First-principles data

When CrAsS8 [P1, No. 1] is calculated with GGA-PBE, the E_f is -0.2 eV/atom.